Task: estimate the HSE06 ΔSCF on r²SCAN+rVV10 geometries result for a surface Al atom (bonded to 5 O; 1.5 Å below the adsorbate-free surface's top heavy atom) beside reacted SiMe3F (split into C2H6FSi (on Al and O) and CH3 (on Al)) on bare (0001) surface of α-Al2O3 (coverage 0.73 × 10¹⁴ cm⁻²) (remark: its lab check passed, but had no case like this; its calibration, in a metal, may not carry over; other products may be lower).
Answer: core-level Al 2p3/2 binding energy (from the vacuum level of the adsorbate-free surface, calibrated to one measured line) 78.86 eV